Computed values

La3NbN4 (space group Pmn21); DFT-HSE06; calculated VBM–CBM gap: 0.0 eV